Computed values

According to HSE06 on r2SCAN+rVV10 geometries, lanthanum-doped tetragonal HfO2 (space group P42/nmc) with La on 12.5% of its cation sites and compensating vacancies on 3.12% of its O sites (clamped to the polar phase's (111) plane at +2% biaxial strain, in its own lowest orientation, one quasi-random Hf28La4O62 cell) (remark: the same calculation in r2SCAN+rVV10 missed its lab check; the tetragonal cell is distorted, and is tetragonal only on average) has an energy difference ΔE w.r.t. the monoclinic (m) film of -53.3 meV per formula unit.